Simulation summary

| crystal | space group | system | functional | remark | result |
|---|---|---|---|---|---|
| zinc carbide Zn2C | Fm-3m | - | DFT-LDA | - | calculated smallest direct gap 0.182 eV |
| Mo1 S2 Se2 W1 | P-6m2 | -1% biaxial strain parallel to (0001) | GFN1-xTB (tight binding) | doubtful: it relaxed to a cell whose proportions differ from the given one's by over 8% | lowest optical phonon at the zone centre (negative if imaginary) 25.41 cm⁻¹ |
| ScTaFe2 | Fm-3m | on the lattice of TiTaFe2 | r2SCAN meta-GGA | - | mean Fermi velocity 3.240 10⁵ m/s; shear modulus (Hill average) 111.8 GPa; Young's modulus (Hill average) 286.8 GPa; elastic constant C11 424.8 GPa; elastic constant C12 117.0 GPa; elastic constant C44 90.08 GPa |
| Ru-Rh-Ag-Al compound Ru2RhAgAl4 | R-3m | - | DFT (PBE) | - | density of states within about 0.2 eV of the Fermi level 0.395 states/eV per atom |
| titanium vanadium oxide Ti3VO8 | Cm | - | DFT (PBE) | - | volume 11.6 Å³/atom |
| magnesium zirconium nitride Mg4ZrN4 | P-43m | +1% biaxial strain parallel to (001) | rVV10 | - | mean electron mass 0.38 m_e |
| GaInY2N4 | P4/mmm | - | PET-MAD-S 1.6 (machine-learned potential) | - | elastic constant C44 106.3 GPa |
| Ba-Hf-Zn compound BaHfZn2 | P4/mmm | - | DFT (PBE) | - | volume 24.4 Å³/atom |
| FeCo2Ni | Cmmm | -1% biaxial strain in the (001) plane | DFT (PBE) | - | calculated band gap 0.00 eV |
| Ge1 O8 Si1 Zn4 | I-4 | uniaxial ε_[110] = +2%, ε_⊥ = 0 | r2SCAN meta-GGA | - | calculated band gap 2.87 eV |
| TaWMo2Si8 | Pmmm | - | DFT (PBEsol) | - | calculated band gap 0.00 eV |
| barium lanthanum cobalt oxide Ba2LaCo3O7 | Pmmm | - | vdW-DF2 | - | calculated band gap 0.00 eV |